Computed values

Task: estimate the r2SCAN result for the (010) orthorhombic Ce4N3F surface (Cmmm).
Answer: γ_surf 0.94 J m-2

Task: estimate the r2SCAN result for monoclinic RuGe2 (C2/m).
Answer: shear modulus of elasticity 103 GPa and E 253 GPa

Q: What does HSEsol, of the electrons alone, at long wavelengths give for orthorhombic ordered Ga0.2Al0.8Sb (Imm2)?
A: The Δn is 0.010 and the refr. index is 3.248.

Task: estimate the strained cells' stresses (r2SCAN) result for Mg2Sn2As3P (C2) (temperature: 900, bands: hse06, carriers: electrons, doping: 19).
Answer: input longitudinal modulus for the AMSET calculation 90 GPa

Task: estimate the evGW0 result for triclinic Ag3GeO4 (P-1).
Answer: calculated band gap Eg 1.24 eV

Task: estimate the r2SCAN result for orthorhombic Hf2Ir5Si3 (Cmc21).
Answer: phonon-limited resistivity at 300 K along the most conductive direction (r2SCAN) 78.83 μΩ-cm

Task: estimate the r2SCAN+rVV10 result for tetragonal Mg2SnGeAs4 (I-4).
Answer: D_calc 4.33 g/cm3, E_hull (compound itself excluded from the hull) 10 meV atom⁻¹ and cohesive energy 3.29 eV atom⁻¹

Q: What does r2SCAN give for AgZn2GaSe4 (I-42m)?
A: The lattice contribution to the thermal conductivity at 300 K, maximized over direction (Boltzmann equation, r2SCAN functional) is 3.20 W m-1 K-1 and the r2SCAN isotope effect P = (κ_pure − κ_nat)/κ_nat on the lattice thermal conductivity at 300 K is 1.15 %.